Computed values

Crystal & Space group & System & Functional & Remark & Smallest-magnitude principal value of the ¹⁴N hyperfine tensor [MHz] & Principal component of A(¹⁴N) with the second-largest magnitude [MHz] & A(¹⁴N) principal value (largest in magnitude) [MHz] & Core polarisation term of the ¹⁴N isotropic HFCC [MHz] \\
\hline
A-type La$_2$O$_3$ & - & N$_{O}$-N$_{O}$ associate, charge +2, spin 1, on the O site with 6 La at a mean 2.73 Å and the O site with 4 La at a mean 2.39 Å, about Cs symmetry, nucleus: N with 1 N at 1.26 Å and 6 La at 2.69 to 3.08 Å, part of the defect and with the most spin & hybrid DFT (HSE06) & - & -13.0 & 18.4 & 19.6 & -20.6 \\
sinoite (Si$_2$N$_2$O) & - & Ni$_{Si}$ defect, charge -2, spin 1, about C1 symmetry, nucleus: N with 2 Si at 1.64 to 1.65 Å and 1 Ni at 1.93 Å, 1.93 Å from the atom with the most spin & hybrid DFT (HSE06) & - & 1.11 & 1.34 & 4.71 & -0.83 \\
h-BN & P6$_3$/mmc & C$_{B}$-H$_{i}$ associate, at the measured lattice, charge +1, spin 1/2, about C3v symmetry, nucleus: N with 3 B at 1.47 Å, 1.79 Å from the atom with the most spin & hybrid DFT (HSE06) & this charge is never the stable one & 7.00 & 7.00 & 24.9 & -5.66 \\
β-Si$_3$N$_4$ & - & Hg$_{Si}$ defect, charge -3, spin 1/2, about Cs symmetry, nucleus: N with 3 Si at 1.72 to 1.77 Å, 3.09 Å from the atom with the most spin, mean of 2 alike & hybrid DFT (HSE06) & this charge is never the stable one & 1.77 & 1.84 & 4.43 & -0.71 \\
aluminum nitride AlN & - & Ga$_{Al}$-v$_{N}$ associate, charge -2, spin 1/2, about Cs symmetry, nucleus: N with 4 Al at 1.86 to 1.94 Å, 3.55 Å from the atom with the most spin, mean of 2 alike & hybrid DFT (HSE06) & - & 23.9 & 24.1 & 30.8 & -1.79 \\
gallium nitride GaN & - & Ca$_{Ga}$-In$_{Ga}$ associate, charge 0, spin 1/2, about C1 symmetry, nucleus: N with 3 Ga at 1.95 to 1.98 Å and 1 Ca at 2.26 Å, with the most spin & hybrid DFT (HSE06) & - & -7.55 & -7.61 & 101 & -36.8 \\